Y4Ge3 (space group I-43d), at 1.5 GPa | HSE06 | theoretical band gap 0.0 eV
C4H12I6O4Ta2 (space group P-1) | r²SCAN+D3(BJ) | theoretical band gap 1.8 eV
CdZnTe2 (space group Pna21), -3.6% uniaxial strain along [001] | HSE06 | theoretical band gap 1.9 eV
As1 C2 Se1 V4 (space group P-6m2) | HSE06 | theoretical band gap 0.0 eV
Ca2Cr2O5 (space group P4/mmm) | OFR2 (remark: not the ground state) | theoretical band gap 0.0 eV
CsMnC3N3 (space group Fm-3m), -0.75% uniaxial strain along [111] | r2SCAN | theoretical band gap 0.0 eV
C6 F6 (space group P21/c) | DD-PBE0 | theoretical band gap 7.0 eV; vs experiment: C6 F6 (fluorographene): optical gap 3.8 eV (298 K, sheets dispersed in acetone, band-to-band emission peak, photoluminescence)
Ni3 Se4 Tl2 (space group Fmmm), +2.4% [010]/[100] shear strain | HSE06 | theoretical band gap 0.9 eV
Co1 Pt7 (space group Fm-3m), (001) in-plane biaxial strain of -2% | HISS | theoretical band gap 0.0 eV
C12H4F4Cl2O2 (space group P-1), under 2 GPa | HSE06+D3(BJ) | theoretical band gap 2.0 eV
Ti5Al2C3 MAX phase, (11-20) in-plane biaxial strain of -1% | PBEsol | theoretical band gap 0.0 eV
Bi1 Cl6 V1 (space group R-3), +2% [0001] uniaxial strain, lateral dimensions fixed | HSEsol | theoretical band gap 2.4 eV
CsCl-type CoSi (space group Pm-3m), spins alternating (110) planes | HSE06 | theoretical band gap 0.0 eV
Pd2 Pt1 Si4 Zr1 (space group Pm), keeping the ZrPd2NiSi4 lattice | PBEsol | theoretical band gap 0.0 eV
C5H10N2O5 (space group C2/c) | HSE06+D3(BJ) | theoretical band gap 6.4 eV
Al1 Ge1 Hf1 (space group Cmcm) | LAK | theoretical band gap 0.0 eV
PbTi2SnO6 (space group Fm-3m), at 4 GPa | HSE06 | theoretical band gap 2.2 eV
gray As (space group R-3m), +1.2% biaxial strain in the (0001) plane | B3PW91 | theoretical band gap 0.0 eV; vs experiment: unstrained As (amorphous): band gap 1.18 eV (300 K)
Al1 Cl6 Sc1, 2D sheet, +0.75% in-plane biaxial strain | HSE06 | theoretical band gap 5.4 eV
ordered Ba0.5Sr0.5Zn (space group R3m) | HSE06 | theoretical band gap 0.0 eV
Ba1 In4 Sb2 (space group C2/m), +2.25% [001]/[010] shear strain | HSE06 | theoretical band gap 0.0 eV
Ga1 Ni1 O3 (space group P63/mmc) | HSE06 | theoretical band gap 0.0 eV
Cd6S2SeTe3 (space group Cm), -2% biaxial strain in the (001) plane | GW (G0W0 from r²SCAN) | theoretical band gap 1.2 eV
ordered Ba0.25Sr0.75O2 (space group Pmm2), +3.38% [001]/[100] shear strain | HSE06 | theoretical band gap 4.1 eV
Al1 Ba1 Cu1 S3 (space group Cmcm) | r2SCAN | theoretical band gap 1.1 eV
Ti4PtS10 (space group C2/m), +3% biaxial strain in the (001) plane | GFN1-xTB (tight binding) | theoretical band gap 0.3 eV
InAl3As4 (space group Amm2) | sX-LDA | theoretical band gap 1.6 eV
F1 H5 Rb2 Si1 (space group I4mm) | DD-r²SCANH | theoretical band gap 5.6 eV
La3Sb2Te (space group P-3m1) | LDA | theoretical band gap 0.0 eV
C1 Mo2 N3 Zr2 (space group Imm2), +1% [010] uniaxial strain, lateral dimensions fixed | SOGGA | theoretical band gap 0.0 eV
Ga3 N2 P1 (space group R3) | HSE06+D3(BJ) | theoretical band gap 1.1 eV
Al1 In4 N4 Sb1 (space group R3m), (0001) in-plane biaxial strain of -1% | PBEsol | theoretical band gap 0.0 eV